{"compound": "one Si atom on free-standing monolayer h-BN with a 21.8° tilt boundary of pentagons and heptagons, with B-B bonds", "system": "the relaxed defect's two sides differ, and one is called the upper", "method": "rev-vdW-DF2 on r²SCAN+rVV10 geometries", "remark": "r2SCAN+rVV10 missed the one such barrier measured; bonds of the sheet break open; partly strain, at r2SCAN+rVV10's lattice constant", "transition-state energy for permeation relative to the free atom [eV]": 0.50, "relative energy of the penetration transition state, pristine-sheet adatom reference [eV]": 1.27}